Calculated properties

An Al substitutional on Y paired with the O self-interstitial in bixbyite Y2O3 (charge +1, spin 1/2, on the Y site with 6 O at a mean 2.28 Å, about C1 symmetry, nucleus: Y with 7 O at 2.23 to 2.51 Å, 2.25 Å from the atom with the most spin) was studied in DD-PBE0 on HSE06 geometries (remark: this charge is never the stable one; the isotropic part lacks core polarization), where its isotropic part of the ⁸⁹Y hyperfine tensor equals 6.10 MHz and its A_dip(⁸⁹Y) (A∥ = A_iso + 2A_dip) equals 0.27 MHz.